Calculated properties

H-covered C(111) diamond, neutral As atom on C's site, periodic surface cell, 0.88 nm² / r2SCAN+rVV10 (remark: this method missed its lab check; a carrier lies partly on the slab's underside; its electronic state is in doubt) / energy change on moving the substituent from the eighth atomic layer to the second (negative if favourable): -1.70 eV / layer-8-to-layer-3 segregation energy, negative if favored: -0.60 eV / E_seg, L8 → L4 (negative if favorable): -0.17 eV / 8th-to-top-layer segregation energy including loss of the site's H as ½ H2(g), negative if favoured: -5.90 eV